Simulation summary

vanadium(II) selenide (P63/mmc), +1% axial strain in the [0001] direction | HSE (remark: not the ground state) | lowest zone-centre optic mode frequency (negative when imaginary): 155.5 1/cm